Simulation summary

formula & symmetry & functional & remark & ΔHf [eV per atom] \\
\hline
ordered YIn1.5Ga1.5As4 & P3m1 & SCAN & doubtful: it includes the strain energy of another functional's geometry & -0.50 \\
ordered Al0.5Ga0.5Sb0.25As0.75 & Pmm2 & TPSS & doubtful: it includes the strain energy of another functional's geometry & -0.32 \\